Calculated properties

crystal  symmetry  method  result
NiHo2Ge6  Amm2, orthorhombic  r²SCAN  Ho 5d orbital occupancy per atom 2.3; normalized first moment of the occupied Ho 5d projected density of states about EF -2.93 eV; Ni 3d orbital occupancy per atom 8.9; normalized first moment of the occupied Ni 3d projected density of states about EF -2.53 eV; Ge 4s orbital occupancy per atom 1.4; normalized first moment of the occupied Ge 4s projected density of states about EF -8.76 eV
NiAlGe  P4/nmm  r²SCAN  formation enthalpy -0.34 eV atom⁻¹
Pd6Sr2P  C2/m, monoclinic  r²SCAN  formation enthalpy -0.64 eV atom⁻¹
MgS  R3m  r²SCAN  density-of-states mass of conduction electrons 0.28 mₑ; Nc at 300 K 3.8e+18 cm^-3; gap to the next-higher conduction band 0.25 eV; effective hole mass 2.0 mₑ; mh* (DOS) 2.4 mₑ; effective density of states in the valence band at 300 K 9.3e+19 cm^-3
Sc2Ni3In5  Cmc21  r²SCAN  3d-projected local density of states at the Fermi level per eV per scandium atom 0.79; 3d-projected local density of states at the Fermi level per eV per nickel atom 0.43; 5s-projected local density of states at the Fermi level per eV per indium atom 0.050; 5p-projected local density of states at the Fermi level per eV per indium atom 0.32
Rb3Sm2YO6  C2/m  r²SCAN  average Bader charge of Rb 0.80 e; average Bader charge of Sm 2.11 e; average Bader charge of Y 2.17 e; average Bader charge of O -1.47 e
LaWB4  Pbam  r²SCAN  G-modulus 177 GPa; Young's modulus 411 GPa; ν 0.16; volumetric mass density 8.74 g cm⁻³; bulk modulus (K) 202 GPa; universal elastic anisotropy (AU) 0.15
InScLa14  P4/mmm, tetragonal  r²SCAN  La 5d orbital occupancy per atom 2.3; normalized first moment of the occupied La 5d projected density of states about EF -0.91 eV; La 4f orbital occupancy per atom 0.1; normalized first moment of the occupied La 4f projected density of states about EF -0.58 eV; Sc 3d orbital occupancy per atom 1.5; normalized first moment of the occupied Sc 3d projected density of states about EF -0.67 eV